Computed values

compound & symmetry & case & method & remark & isotropic hyperfine coupling constant of ⁶⁷Zn [MHz] & ⁶⁷Zn anisotropic hyperfine constant b (A∥ = a + 2b) [MHz] \\
\hline
InGaZnO4 & P2/m & Hf on In's site next to interstitial O, Ga and Zn ordered in rows, charge 0, spin 1/2, on the In site with 6 O at a mean 2.19 Å, about Cs symmetry, nucleus: Zn with 6 O at 2.02 to 2.26 Å, 2.07 Å from the atom with the most spin & DD-PBE0 on HSE06 geometries & this charge is never the stable one; the isotropic part lacks core polarization & -23.0 & 0.72 \\
B4 zinc oxide & - & N interstitial, charge +1, spin 1, about Cs symmetry, nucleus: Zn with 4 O at 1.92 to 2.13 Å, 2.85 Å from the atom with the most spin & r2SCAN on HSE06 geometries & the isotropic part lacks core polarization & 3.63 & 1.10 \\